- Cs₁₂O₂Br₅Cl₃ (space group No. 155): revPBE+D3(BJ) (remark: doubtful: it includes the strain energy of another functional's geometry) ΔE_mix vs. R-3c Cs₆OCl₄ and R-3c Cs₆OBr₄ 4.650 meV atom⁻¹